Compound, Symmetry, System, Functional, Remark, Electronic dielectric constant with a scissor shift to the HSE06 band gap, Static dielectric constant with the band gap corrected to the HSE06 value
cubic GaLiK2F6, "Fm-3m, cubic", carriers: electrons, "PBEsol, with the gap widened to HSE06's", -, 2.1, 8.1
TlSmS2, R-3m, carriers: both, "PBEsol, with the gap widened to HSE06's", 4f levels left out, 6.6, 27.0
zinc-blende boron nitride, -, carriers: holes, "PBEsol, with the gap widened to HSE06's", -, 4.2, 6.5
trigonal Cu2CaS2, "P-3m1, trigonal", -, "PBEsol, with the gap widened to HSE06's", -, 7.0, 13.5
NaNbSe2, P63/mmc, carriers: electrons, "PBEsol, with the gap widened to HSE06's", -, 10.8, 12.6
trigonal Pb2TeI2, "P3m1, trigonal", carriers: electrons, "PBEsol, with the gap widened to HSE06's", -, 9.1, 35.3
tetragonal PtNa2H4, "I4/mmm, tetragonal", -, "PBEsol, with the gap widened to HSE06's", -, 3.2, 6.5
LiBe2AlTe4, I-4, carriers: holes, "PBEsol, with the gap widened to HSE06's", -, 6.4, 8.1
tetragonal LiKSe, "P4/nmm, tetragonal", carriers: electrons, "PBEsol, with the gap widened to HSE06's", -, 3.7, 8.0